Simulation summary

Task: estimate the PET-OMAD-S (machine-learned potential) result for K4ZnCdPbSn (space group Cm, monoclinic).
Answer: energy of formation -0.2 eV per atom